perovskite BaTiO3 with 1 La_Ba and 1 Li_Ba substitutions in 8 formula units (zero-stress geometry in P4mm, lowest-energy atomic arrangement found, axes chosen so that a_pc ≤ b_pc ≤ c_pc) was studied in PBEsol (remark: not checked against measurements; includes local shifts around the defects), where its mean Ti polar displacement along the a axis equals 0.000 Å, its average polar displacement of Ti along b equals 0.000 Å and its average polar shift of Ti in the c direction equals 0.177 Å.
The Pb_{C} defect in orthorhombic Si2CN4 (silicon carbodiimide nitride) [Aea2, No. 41] (for atomic reservoirs at Δμ(Pb) = 0 eV and Δμ(C) = 0 eV, zero being the pure element) was studied in r2SCAN with HSE06 band edges (remark: a lower state may be missing; the host itself is unstable; the chemical potentials are unsure; not converged with the cell's size; an unsure finite-size correction; not checked against measurements), where its formation energy in the -4 charge state with the Fermi level at the valence band maximum equals 22.78 eV.
The Re_{i} defect in hexagonal TaSi2 (tantalum disilicide) [P6222, No. 180] was studied in r2SCAN, where its Bader charge on Re equals -2.53 e, its μ(Re) equals 0 μB, its relaxation volume equals 25.0 Å3, its minimum Re-Si distance equals 2.24 Å and its minimum Re-Ta distance equals 2.72 Å.
Within RPBE//rev-vdW-DF2, the reaction Co(acac)3* → Co(acac)2* + acac* on Si-terminated CoSi2(111) precovered with 6.1 H per nm² (1.49 nm² cell, acac: acetylacetonate) (remark: DFT didn't follow the whole path) is found to have a transition-state energy referenced to the vapour-phase reactant of 2.10 eV.
Within PBEsol on HSE06 geometries, the Sb_{C} defect in cubic C (carbon) [Fd-3m, No. 227] (charge 0, spin 1/2, about C3v symmetry, nucleus: C with 4 C at 1.54 Å, 4.65 Å from the atom with the most spin, mean of 3 alike) (remark: the cell is far too small for this state) is found to have a ¹³C isotropic hyperfine parameter a_iso of 35.7 MHz, a dipolar part of the ¹³C hyperfine interaction, (A∥ − A_iso)/2 of 0.18 MHz and a Voronoi atomic spin population ρ of 0.006 electrons.
Within PBEsol ΔSCF on HSE06 geometries, an O atom (bonded to 1 H at 0.97 Å, 1 Ga at 1.85 Å and 1 Zn at 1.94 Å; bonded to the added H; 1.5 Å into the amorphous InGaZnO4 from the interface) at Sn on Ga's site with added H (charge +2; 2.0 Å into the amorphous InGaZnO4 from the interface) in a stack of a-Al2O3-coated a-InGaZnO4 (remark: atoms' shifts narrowly missed their lab check; one small model of the interface; includes a wider rearrangement of the stack) is found to have an E_B(O 1s, with defect) − E_B(O 1s, same atom without defect) of 2.32 eV, a ΔE_B^initial(O 1s) vs. the same atom without the defect of 1.54 eV and a ΔE_B^final(O 1s), screening term only, vs. the same atom without the defect of 0.78 eV.
gaseous MnCp(CO)(PF3) (name: carbonyl(cyclopentadienyl)(trifluorophosphine)manganese) was studied in binary-encounter-Bethe (BEB) theory on G0W0 levels//ωB97X-D3(BJ) (remark: not checked against measurements; a ground state's spin is unsure), where its Maxwellian electron-impact ionization rate coefficient at T_e = 2 eV equals 9.2e-16 m³/s, its Maxwellian electron-impact ionization rate coefficient at T_e = 3 eV equals 5.6e-15 m³/s, its Maxwellian electron-impact ionization rate coefficient at T_e = 5 eV equals 3.1e-14 m³/s and its Maxwellian electron-impact ionization rate coefficient at T_e = 10 eV equals 1.6e-13 m³/s.
the reaction Ir(MeCp)(cod)* → Ir(cyclo[CCH2CH2CHCHCH2CH2CH])(MeCp)* + H* on Ir(111) precovered with 3.7 NH per nm² (1.61 nm² cell, cod: 1,5-cyclooctadiene) was studied in r2SCAN+rVV10//rev-vdW-DF2 (remark: the same calculation in rev-vdW-DF2 missed its lab check on clean surfaces' barriers; the layer has a lower arrangement that the search missed; the search may have missed a lower arrangement of the layer; it binds differently on the clean surface; the clean surface's value is doubtful), where its difference in gas-referenced transition-state energy between the covered and clean surfaces (covered − clean) equals 1.14 eV.
Within HSE06 on r2SCAN geometries, the recoil ejection of GeF2 from the surface of pristine Ge(100) in the p(2×2) buckled-dimer reconstruction after an uptake of 6.3 HF nm⁻² (center-of-mass impulse on GeF2 along the outward normal, with its Ge atom 3.38 Å below the highest atom and 2 Ge-Ge bonds to the substrate, cell area 1.28 nm², T = 0 K) (remark: the same calculation in r2SCAN missed its lab check on differences between elements' cohesive energies) is found to have an unrelaxed removal energy of neutral GeF2 (all atoms fixed) of 2.67 eV.
F-43m GaP with [Cd_Ga] = 1.5×10²¹ cm⁻³ (6.25% of Ga sites) (non-SOC calculation, ordered array of neutral impurities, host at its undoped r2SCAN lattice constants) was studied in r2SCAN (remark: the same calculation in HSE06 missed its lab check), where its plasma effective mass of holes (undoped host, rigid bands, same carrier density) equals 0.483 m₀ and its ħω_p (unscreened, undoped host in the RBA, equal hole density) equals 2.10 eV.
Si2H6(ad) → SiH3SiH2(ad) + H(ad) on Co/Si-terminated CoSi(100) precovered with 8.5 × 10¹⁴ Cl atoms/cm² (1.17 nm² surface supercell) was studied in harmonic transition-state theory on rev-vdW-DF2 (remark: this method missed its lab check on clean surfaces' barriers; the layer rearranges into a higher form than its reference, and a lower one may exist), where its log10 γ (reaction probability per gas-phase collision with the surface, no blocking by the layer, 300 °C) equals -11.1.
Within r2SCAN, the (Ta_{Zr} + Al_{Zr}) complex in monoclinic zirconia (net charge 0 e) (remark: such values missed their lab check, which had only other elements) is found to have an initial-state ΔBE(Zr 3d) vs. defect-free crystal (single atom at r = 3.1 Å from defect center) of 0.25 eV and an initial-state ΔBE(Zr 3d) vs. defect-free crystal (single atom at r = 4.3 Å from defect center) of -0.12 eV.